| Formula | Symmetry | Case | Functional | Remark | Result |
|---|---|---|---|---|---|
| B2 HgLu | - | - | PBEsol + Boltzmann transport with electron-phonon scattering | the same calculation in r2SCAN missed its lab check on Hall coefficients for a constant mean free path | ordinary weak-field Hall coefficient at 295 K (negative if electron-like) 0.928 ×10⁻¹⁰ m³/C; phonon-limited Hall mobility at 295 K 4.0 cm²/(V s) |
| Pt2SrAs2 | #14 | r2SCAN structure, axes b < c < a | LAK + Boltzmann transport with a constant relaxation time | the same calculation in r2SCAN missed its lab check on Hall coefficients for a constant mean free path; a component's sign depends on the scattering that is assumed; so anisotropic that a polycrystal's value can lie far from the mean | ordinary weak-field Hall coefficient at 295 K (negative if electron-like) (averaged over directions) 5.39 ×10⁻¹⁰ m³/C |
| SnZnY | #194 | r2SCAN structure | r2SCAN with spin–orbit coupling + Boltzmann transport with a constant mean free path | the same calculation in r2SCAN missed its lab check | ordinary weak-field Hall coefficient at 295 K (negative if electron-like) (field along a) -22.9 ×10⁻¹⁰ m³/C; ordinary weak-field Hall coefficient at 295 K (negative if electron-like) (field along c) 1.45 ×10⁻¹⁰ m³/C; ordinary weak-field Hall coefficient at 295 K (negative if electron-like) (averaged over directions) -14.8 ×10⁻¹⁰ m³/C |
| CuLaSb2 | #129 | r2SCAN structure | r2SCAN + Boltzmann transport with a constant mean free path | this method missed its lab check; without dispersion, so weakly bound layers or chains may lie too far apart; the mean Hall coefficient's sign depends on the scattering that is assumed; so anisotropic that a polycrystal's value can lie far from the mean | ordinary weak-field Hall coefficient at 295 K (negative if electron-like) (field along a) 12.2 ×10⁻¹⁰ m³/C; ordinary weak-field Hall coefficient at 295 K (negative if electron-like) (field along c) 5.84 ×10⁻¹⁰ m³/C; ordinary weak-field Hall coefficient at 295 K (negative if electron-like) (averaged over directions) 10.1 ×10⁻¹⁰ m³/C |
| Bi2Te3-type In2Te3 | R-3m | r2SCAN structure | r2SCAN + Boltzmann transport with a constant mean free path | this method missed its lab check; without dispersion, so weakly bound layers or chains may lie too far apart; the bands' parts of the mean Hall coefficient nearly cancel, so unequal scattering could change even its sign; so anisotropic that a polycrystal's value can lie far from the mean | ordinary weak-field Hall coefficient at 295 K (negative if electron-like) (field along a) -3.95 ×10⁻¹⁰ m³/C; ordinary weak-field Hall coefficient at 295 K (negative if electron-like) (field along c) -17.3 ×10⁻¹⁰ m³/C; ordinary weak-field Hall coefficient at 295 K (negative if electron-like) (averaged over directions) -8.42 ×10⁻¹⁰ m³/C |
| rock salt NbC | - | r2SCAN structure | r2SCAN with spin–orbit coupling + Boltzmann transport with a constant relaxation time | the same calculation in r2SCAN missed its lab check on Hall coefficients for a constant mean free path | ordinary weak-field Hall coefficient at 295 K (negative if electron-like) -0.935 ×10⁻¹⁰ m³/C |
| Pb3NiLu5 | #193 | r2SCAN structure | r2SCAN + Boltzmann transport with a constant relaxation time | this method missed its lab check on Hall coefficients for a constant mean free path | ordinary weak-field Hall coefficient at 295 K (negative if electron-like) (field along a) -4.19 ×10⁻¹⁰ m³/C; ordinary weak-field Hall coefficient at 295 K (negative if electron-like) (field along c) -1.74 ×10⁻¹⁰ m³/C; ordinary weak-field Hall coefficient at 295 K (negative if electron-like) (averaged over directions) -3.37 ×10⁻¹⁰ m³/C |
| Pb3AgZr5 | #193 | r2SCAN structure | r2SCAN + Boltzmann transport with a constant mean free path | this method missed its lab check; the mean Hall coefficient's sign depends on the scattering that is assumed; the bands' parts of the mean Hall coefficient nearly cancel, so unequal scattering could change even its sign; so anisotropic that a polycrystal's value can lie far from the mean | ordinary weak-field Hall coefficient at 295 K (negative if electron-like) (field along a) -0.907 ×10⁻¹⁰ m³/C; ordinary weak-field Hall coefficient at 295 K (negative if electron-like) (field along c) 4.05 ×10⁻¹⁰ m³/C; ordinary weak-field Hall coefficient at 295 K (negative if electron-like) (averaged over directions) 0.746 ×10⁻¹⁰ m³/C |
| LaI | #194 | r2SCAN structure | LAK + Boltzmann transport with a constant relaxation time | the same calculation in r2SCAN missed its lab check on Hall coefficients for a constant mean free path; the structure isn't fully relaxed; without dispersion, so weakly bound layers or chains may lie too far apart; so anisotropic that a polycrystal's value can lie far from the mean | ordinary weak-field Hall coefficient at 295 K (negative if electron-like) (field along a) -19.8 ×10⁻¹⁰ m³/C; ordinary weak-field Hall coefficient at 295 K (negative if electron-like) (field along c) -19.5 ×10⁻¹⁰ m³/C; ordinary weak-field Hall coefficient at 295 K (negative if electron-like) (averaged over directions) -19.7 ×10⁻¹⁰ m³/C |
| Y5Ge3 | P63/mcm | r2SCAN structure | r2SCAN + Boltzmann transport with a constant relaxation time | this method missed its lab check on Hall coefficients for a constant mean free path | ordinary weak-field Hall coefficient at 295 K (negative if electron-like) (field along a) -22.5 ×10⁻¹⁰ m³/C; ordinary weak-field Hall coefficient at 295 K (negative if electron-like) (field along c) -20.5 ×10⁻¹⁰ m³/C; ordinary weak-field Hall coefficient at 295 K (negative if electron-like) (averaged over directions) -21.8 ×10⁻¹⁰ m³/C |
| Ta2LaLi2O7 | #139 | r2SCAN structure | r2SCAN with spin–orbit coupling + Boltzmann transport with a constant mean free path | the same calculation in r2SCAN missed its lab check; the mean Hall coefficient's sign depends on the scattering that is assumed; so anisotropic that a polycrystal's value can lie far from the mean; numerically unsure, as it hardly conducts in one direction | ordinary weak-field Hall coefficient at 295 K (negative if electron-like) (field along a) -4.50 ×10⁻¹⁰ m³/C; ordinary weak-field Hall coefficient at 295 K (negative if electron-like) (field along c) -8.95 ×10⁻¹⁰ m³/C; ordinary weak-field Hall coefficient at 295 K (negative if electron-like) (averaged over directions) -5.98 ×10⁻¹⁰ m³/C |
| Ga6PdLa | #123 | r2SCAN structure | LAK + Boltzmann transport with a constant relaxation time | the same calculation in r2SCAN missed its lab check on Hall coefficients for a constant mean free path; so anisotropic that a polycrystal's value can lie far from the mean | ordinary weak-field Hall coefficient at 295 K (negative if electron-like) (field along a) 4.13 ×10⁻¹⁰ m³/C; ordinary weak-field Hall coefficient at 295 K (negative if electron-like) (field along c) 2.36 ×10⁻¹⁰ m³/C; ordinary weak-field Hall coefficient at 295 K (negative if electron-like) (averaged over directions) 3.54 ×10⁻¹⁰ m³/C |
| Sn4Cu4Y3 | #71 | r2SCAN structure, axes a < b < c | HSE06 + Boltzmann transport with a constant mean free path | the same calculation in r2SCAN missed its lab check; so anisotropic that a polycrystal's value can lie far from the mean | ordinary weak-field Hall coefficient at 295 K (negative if electron-like) (field along a) 5.68 ×10⁻¹⁰ m³/C; ordinary weak-field Hall coefficient at 295 K (negative if electron-like) (field along b) 11.9 ×10⁻¹⁰ m³/C; ordinary weak-field Hall coefficient at 295 K (negative if electron-like) (field along c) 15.0 ×10⁻¹⁰ m³/C; ordinary weak-field Hall coefficient at 295 K (negative if electron-like) (averaged over directions) 10.8 ×10⁻¹⁰ m³/C |
| Heusler SnPd2Sc | - | r2SCAN structure | PBEsol + Boltzmann transport with a constant mean free path | the same calculation in r2SCAN missed its lab check | ordinary weak-field Hall coefficient at 295 K (negative if electron-like) 3.92 ×10⁻¹⁰ m³/C |
| LuNi2Si2 | I4/mmm | r2SCAN structure | r2SCAN + Boltzmann transport with a constant mean free path | this method missed its lab check; the bands' parts of the mean Hall coefficient nearly cancel, so unequal scattering could change even its sign | ordinary weak-field Hall coefficient at 295 K (negative if electron-like) (field along a) 0.534 ×10⁻¹⁰ m³/C; ordinary weak-field Hall coefficient at 295 K (negative if electron-like) (field along c) -0.674 ×10⁻¹⁰ m³/C; ordinary weak-field Hall coefficient at 295 K (negative if electron-like) (averaged over directions) 0.131 ×10⁻¹⁰ m³/C |
| Ru2LaP2 | #139 | r2SCAN structure | HSE06 + Boltzmann transport with a constant mean free path | the same calculation in r2SCAN missed its lab check | ordinary weak-field Hall coefficient at 295 K (negative if electron-like) (field along a) 1.72 ×10⁻¹⁰ m³/C; ordinary weak-field Hall coefficient at 295 K (negative if electron-like) (field along c) -4.20 ×10⁻¹⁰ m³/C; ordinary weak-field Hall coefficient at 295 K (negative if electron-like) (averaged over directions) -0.252 ×10⁻¹⁰ m³/C |